Computed values

MACE-MPA-0 (machine-learned potential) run on Ag2ZnSiS4 [Pc], uniaxial [001] strain of -2% finished: lowest Γ-point phonon frequency excluding acoustic modes (imaginary reported as negative) = 29.56 cm^-1